DFT results

Crystal, Space group, Case, Theory, Remark, Substitution energy [eV]
VCo7, P-6m2, "Fe substituting for Co (site 2 of 3), 1 in 21", DFT (r2SCAN), doubtful, 0.10
Mg8Ag2In, "Imm2, #44", "Sn_In center, site fraction 1/4", optB88-vdW, doubtful: it includes the strain energy of another functional's geometry, -0.19
fergusonite yttrium tantalate, "C2/c, #15", "Mn_Ta center, site fraction 1/4", DFT (r2SCAN), -, 6.10
W2SSeTe2, "P3m1, #156", "Cl_S center, site fraction 1/4", DFT-LDA, doubtful: it includes the strain energy of another functional's geometry, 1.32
MgHgZn2Se4, "Cm, #8", "Ag_Hg center, site fraction 1/4", hybrid DFT (HSE06), -, 1.21
Sr2Pt4Ga3Sn, "P-4m2, #115", "Pb_Sn center, site fraction 1/4", MACE-MPA-0 (machine-learned potential), -, 0.82
In6NP3As2, "Pm, #6", "Pb_In center (site 2 of 6), site fraction 1/12", MACE-MPA-0 (machine-learned potential), -, 1.08
SbTe, "P-3m1, #164", "Pt_Sb center (site 3 of 3), site fraction 1/18", PET-OMat-S+D3(BJ) (machine-learned potential), -, -0.25
Pt2Au2Cu3, P-1, "Zn substituting for Au, 1 in 8", DFT-LDA, doubtful: it includes the strain energy of another functional's geometry, -1.00
CrB-type tantalum monoboride, -, "Hf_Ta center, site fraction 1/14", BEEF-vdW, doubtful: it includes the strain energy of another functional's geometry, 0.02
D019 WCo3, "P6_3/mmc, #194", "Al_W center, site fraction 1/6", SevenNet-l3i5 (machine-learned potential), -, -0.77
Cs2PbCrCl6, "I4/m, #87", "Ag_Pb center, site fraction 1/4", hybrid DFT (HSE06), doubtful: it includes the strain energy of another functional's geometry, 1.08